Within PBEsol+D3, the (111) surface of L12 AuCu3 (Pm-3m) (12.9 Å film) (remark: doubtful: it includes the strain energy of another functional's geometry) is found to have a surface energy γ of 2.18 J m⁻².